crystal, space group, method, calculated bandgap energy [eV]
PaHIBr, #160, HSE, 0.29
WCr2Al, #44, r²SCAN, 0.00
Cu6FeTiSe8, #111, r²SCAN, 0.00
NaTlAl2Cl8, #148, HSE, 6.63
CuNpBr6, #5, HSE, 1.59
CsKNpS3, #15, r2SCAN+rVV10, 0.89
CaEu3Nb2O9, #164, HSE, 1.72
Cs2RbIrCl6, #225, r2SCAN+rVV10, 2.46